RPBE run on cubic Rh5Cu3Be8 [Pm-3m, #221], (110) surface finished: hydrogen adsorption energy calculated with the RPBE functional = -0.50 eV
RPBE run on triclinic Zn8FeGa3O9N3 [P1, #1], (010) surface finished: hydrogen adsorption energy calculated with the RPBE functional = -0.65 eV, RPBE-calculated adsorption energy E_ads for OH = -0.16 eV, RPBE adsorption energy difference ΔE_H − ΔE_OH = -0.49 eV
RPBE run on cubic NiPdAl2 [Fm-3m, #225], (110) surface finished: hydrogen adsorption energy calculated with the RPBE functional = -0.01 eV
RPBE run on tetragonal Ta3Te2 [I4/mmm, #139], (001) surface finished: hydrogen adsorption energy calculated with the RPBE functional = 0.46 eV, oxygen adsorption energy calculated with the RPBE functional = 1.67 eV, hydrogen adsorption energy minus oxygen adsorption energy calculated with the RPBE functional = -1.21 eV
RPBE run on monoclinic HfTiO4 (hafnium titanate) [P2/c, #13] finished: hydrogen adsorption energy calculated with the RPBE functional = 0.51 eV
RPBE run on tetragonal CeCo2P2 [P4/nmm, #129], (100) surface finished: hydrogen adsorption energy calculated with the RPBE functional = -0.58 eV
RPBE run on antiperovskite Ni3InN, (100) surface finished: hydrogen adsorption energy calculated with the RPBE functional = -0.15 eV
RPBE run on Zr2CN [I41/amd] finished: hydrogen adsorption energy calculated with the RPBE functional = 0.10 eV
RPBE run on orthorhombic TiAlSi [Cmcm, #63], (010) surface, slab: large finished: hydrogen adsorption energy calculated with the RPBE functional = 0.18 eV
RPBE run on tetragonal Zr3CN2 [I4/mmm, #139], (001) surface, slab: large finished: hydrogen adsorption energy calculated with the RPBE functional = 0.40 eV
RPBE run on Mn3Co2As5 [R-3m], (01-12) surface, slab: large finished: hydrogen adsorption energy calculated with the RPBE functional = -0.23 eV, sulfur adsorption energy calculated with the RPBE functional = -0.51 eV, hydrogen adsorption energy minus sulfur adsorption energy calculated with the RPBE functional = 0.28 eV
RPBE run on cubic Co2GaGe [Fm-3m, #225], (110) surface, slab: large finished: hydrogen adsorption energy calculated with the RPBE functional = -0.04 eV, chlorine adsorption energy calculated with the RPBE functional = -0.37 eV, hydrogen adsorption energy minus chlorine adsorption energy calculated with the RPBE functional = 0.33 eV
RPBE run on tetragonal Pd5AlTe2 [I4/mmm, #139], (001) surface finished: hydrogen adsorption energy calculated with the RPBE functional = 0.18 eV
RPBE run on orthorhombic YbPtInGa [Pnma, #62], (001) surface finished: hydrogen adsorption energy calculated with the RPBE functional = -0.15 eV
RPBE run on monoclinic W4GeP3 [Pm, #6], (10-1) surface finished: hydrogen adsorption energy calculated with the RPBE functional = -0.81 eV
RPBE run on triclinic Ge34Sb5 [P-1, #2], (001) surface (remark: relaxed again to a volume 9% larger than its try's) finished: hydrogen adsorption energy calculated with the RPBE functional = -0.11 eV, RPBE-calculated adsorption energy E_ads for OH = -0.14 eV, RPBE adsorption energy difference ΔE_H − ΔE_OH = 0.04 eV
RPBE run on orthorhombic TmNiC2 [Amm2, #38], (111) surface finished: hydrogen adsorption energy calculated with the RPBE functional = -1.21 eV
RPBE run on tetragonal Ti4TaN4 [I4/m, #87], (001) surface finished: hydrogen adsorption energy calculated with the RPBE functional = -0.37 eV
RPBE run on rhombohedral Hg5Se4S [R3m, #160] (remark: relaxed again to a volume 10% larger than its try's) finished: hydrogen adsorption energy calculated with the RPBE functional = -0.01 eV
RPBE run on Re17OsGeAs41 [Cm], (100) surface finished: hydrogen adsorption energy calculated with the RPBE functional = -0.30 eV
RPBE run on Mn6Ge [P-1], (111) surface, slab: large (remark: relaxed again to an a axis 8% shorter than its try's) finished: hydrogen adsorption energy calculated with the RPBE functional = -0.60 eV, nitrogen adsorption energy calculated with the RPBE functional = -1.04 eV, hydrogen adsorption energy minus nitrogen adsorption energy calculated with the RPBE functional = 0.43 eV
RPBE run on cubic RuZn6 [Fm-3m, #225], (111) surface finished: hydrogen adsorption energy calculated with the RPBE functional = -0.54 eV, sulfur adsorption energy calculated with the RPBE functional = -1.39 eV, hydrogen adsorption energy minus sulfur adsorption energy calculated with the RPBE functional = 0.85 eV
RPBE run on tetragonal Mn3O [P4/nmm, #129], (001) surface finished: hydrogen adsorption energy calculated with the RPBE functional = -0.23 eV, RPBE-calculated adsorption energy E_ads for OH = -0.87 eV, RPBE adsorption energy difference ΔE_H − ΔE_OH = 0.64 eV
RPBE run on CrPt4Ga2 [Pnma], (001) surface finished: hydrogen adsorption energy calculated with the RPBE functional = -0.22 eV, RPBE-calculated adsorption energy E_ads for OH = 0.44 eV, RPBE adsorption energy difference ΔE_H − ΔE_OH = -0.66 eV
RPBE run on cubic Ta4Ni25 [I-43m, #217], (100) surface finished: hydrogen adsorption energy calculated with the RPBE functional = -0.58 eV
RPBE run on tetragonal Ir4GaGe4 [P-4c2, #116], (104) surface finished: hydrogen adsorption energy calculated with the RPBE functional = -0.39 eV, RPBE-calculated adsorption energy E_ads for OH = -0.18 eV, RPBE adsorption energy difference ΔE_H − ΔE_OH = -0.21 eV
RPBE run on monoclinic CuCo4Pd2Te12 [C2/m, #12], (001) surface finished: hydrogen adsorption energy calculated with the RPBE functional = 0.40 eV
RPBE run on Pd6AsS [C2], (101) surface finished: hydrogen adsorption energy calculated with the RPBE functional = -0.09 eV
RPBE run on Ga4AsP3 [P-43m], (100) surface finished: hydrogen adsorption energy calculated with the RPBE functional = 0.34 eV
RPBE run on orthorhombic Cr7Nb5O24 [Cmm2, #35], (010) surface finished: hydrogen adsorption energy calculated with the RPBE functional = -0.74 eV
RPBE run on monoclinic HgZn36Mn2PtTe40 [Pm, #6], (010) surface (remark: relaxed again to a volume 9% larger than its try's) finished: hydrogen adsorption energy calculated with the RPBE functional = -0.05 eV, RPBE-calculated adsorption energy E_ads for CO = -1.06 eV, RPBE adsorption energy difference ΔE_H − ΔE_CO = 1.01 eV
RPBE run on TaPd3Te [Amm2], (001) surface finished: hydrogen adsorption energy calculated with the RPBE functional = 0.01 eV